Computed values

| Crystal | Space group | System | Method | Remark | Binding energy to the dislocation (positive = attractive) at a Fermi level 0.28 eV above the VBM [eV] | Binding energy to the dislocation (positive = attractive) at a Fermi level 1.72 eV above the VBM [eV] |
|---|---|---|---|---|---|---|
| CSi | #216 | Nb replacing Si at a full screw dislocation, Burgers vector 1/2⟨110⟩, line along ⟨110⟩, core structure: glide set, reconstructed with a double period, one defect per 12.3 Å of line | DFT (r2SCAN) | this method missed its lab check in Si | 1.25 | 1.67 |